Simulation summary

## CuSO4 (space group P-42c)
r2SCAN shifted to the HSE06 gap results
static index of refraction (electronic only): 1.83
clamped-ion dielectric permittivity ε(∞): 3.33
index of refraction at 589 nm: 1.93
optical anisotropy Δn in the long-wavelength limit: 0.069
birefringence at 589 nm: 0.097
ν_d: 8.6
expt.: CuSO4 (hydrocyanite, orthorhombic): refractive index = 1.733 (at 589 nm, single value listed)

## sodium lithium lead selenide NaLiPbSe2 (space group C2/m, monoclinic)
r2SCAN+rVV10 shifted to the HSE06 gap results
static index of refraction (electronic only): 2.58
clamped-ion dielectric permittivity ε(∞): 6.64
index of refraction at 589 nm: 2.90
optical anisotropy Δn in the long-wavelength limit: 0.161
birefringence at 589 nm: 0.248
direct absorption onset at α = 1 μm⁻¹: 2.32 eV

## barium dysprosium iron oxide BaDyFe4O7 (space group P2_1, monoclinic)
r2SCAN+U shifted to the HSE06 gap results
static index of refraction (electronic only): 2.07
clamped-ion dielectric permittivity ε(∞): 4.27
index of refraction at 589 nm: 2.23
optical anisotropy Δn in the long-wavelength limit: 0.041
birefringence at 589 nm: 0.131
direct absorption onset at α = 1 μm⁻¹: 2.34 eV

## Rb2OsI2Br4 (space group Fmmm)
r2SCAN+rVV10 shifted to the HSE06 gap results
static index of refraction (electronic only): 2.16
clamped-ion dielectric permittivity ε(∞): 4.66
index of refraction at 589 nm: 2.62
optical anisotropy Δn in the long-wavelength limit: 0.198
birefringence at 589 nm: 0.715
direct absorption onset at α = 1 μm⁻¹: 2.23 eV